Within ωB97X-D3(BJ), gaseous SrF2⁺ (doublet, cation of: strontium difluoride) is found to have a Sr-F distance (center to ligand) of 2.213 Å and a F-Sr-F angle of 52 degrees.